DFT results

tetragonal CsNa2CuO2 (I4/mmm) by r2SCAN meta-GGA -> calculated band gap 2.35 eV
monoclinic Cs2Al2P2S (C2/m) by r2SCAN meta-GGA -> calculated band gap 2.19 eV